Calculated properties

Zn3BeTe4 in R3m, #160, applied [1-100]–[0001] shear of +6.75%
functional: r2SCAN meta-GGA
energy difference ΔE with respect to the unstrained lattice: 9.933 meV/atom
τ: 1.767 GPa